Calculated properties

* Cu2Rh3Sr [P6/mmm]: r2SCAN volume 16.7 Å³/atom